Simulation summary

crystal & symmetry & case & theory & remark & result \\
\hline
CaV2O5 & Pmmn & Se substituting for V, 1 in 8 & DD-RSH-CAM & doubtful & computed maximum gap around the Fermi energy 3.778 eV \\
Ca2CuO3 & Immm & Hf substituting for Ca, 1 in 10 & PBEsol+DMFT & - & largest lasting magnetic moment of any d shell in the paramagnetic regime 0.020 μ_B; highest instantaneous on-site magnetic moment of the d electrons 0.273 μ_B \\
In2SnO5 & Cmcm & (001) surface, 10.5 Å film & HSE06 & - & specific surface energy 1.1 J/m² \\
Pb$_{4}$BaTeS$_{4}$ & Imm2, #44 & - & PBEsol & doubtful: the cell and its end members may not have kept one structure & enthalpy of mixing ΔH$_{mix}$ from the Immm end members BaPb$_{4}$Te$_{5}$ and BaPb$_{4}$S$_{5}$ 12.37 meV/atom \\
cadmium diiodide & P$\bar{3}$m1, #164 & two-dimensional crystal, 2-layer slab & HSE06+D3 & - & energy of cleavage 0.1 J/m² \\
MgIn5O8 & F-43m & - & r²SCAN & - & V/N 14 Å³ per atom \\
Ni$_{4}$RhPd$_{3}$As$_{2}$P$_{2}$ & I4mm, #107 & - & PBEsol & - & longitudinal sound speed in the polycrystalline material 4.930 km/s; transverse wave speed c$_{T}$ in a polycrystalline solid 1.664 km/s; θ$_{D}$ from elastic constants 240.2 K \\
Fe5Pd & P2/m & - & LDA & - & net magnetization 2.2 μ_B/atom \\
Rb2CuTaS4 & Fddd & neutral Rb vacancy, 32-atom cell, from the pure elements & r²SCAN & - & formation energy 3.7 eV \\
Ba3ScTi2O9 & P-3m1 & neutral Sc-on-Ti antisite, 30-atom cell & PBEsol & - & mean outward relaxation of the nearest neighbours around the defect 0.090 Å; largest host-atom relaxation distance 0.097 Å \\
intermetallic CoCu$_{8}$ & I4/mmm, #139 & - & PBEsol & - & density of electronic states g(E) within roughly 0.2 eV on either side of the Fermi level 0.712 states/eV per atom; spin polarization near the Fermi level -55.00 %; Hill shear modulus 61.33 GPa; E$_{VRH}$ 164.5 GPa; stiffness matrix element C11 280.7 GPa; stiffness matrix element C12 84.65 GPa \\
ordered W$_{0.25}$Mo$_{0.75}$S$_{0.75}$Se$_{1.25}$ & Pm, #6 & - & HSE06+D3(BJ) & - & computed maximum gap around the Fermi energy 1.240 eV; computed HOMO-LUMO gap 1.240 eV \\
CdZn4Se2Te3 & R3m & (11-20) surface, 8.4 Å film & TM & - & EA 3.6 eV \\
TaAg$_{3}$Se$_{2}$Te$_{2}$ & Cmm2, #35 & neutral Ta vacancy, 32-atom host supercell & PBEsol & doubtful: the moment doesn't fit the electron count, so bands are partly filled on this k-mesh & cell spin magnetic moment 1.433 μ_B; largest local spin magnetic moment μ$_{spin}$ 0.217 μ_B \\
intermetallic CaHf$_{3}$Pd$_{12}$ & P4/mmm, #123 & Y on the Hf site (site 1 of 2), 1-in-6 replacement & optPBE-vdW & - & substitution energy 0.0 eV \\
(010) ordered Cd$_{0.2}$Hg$_{0.4}$Zn$_{0.4}$Se surface & Imm2, #44 & film thickness 4.2 Å & HSE06 & - & ionization potential (IP) 5.9 eV \\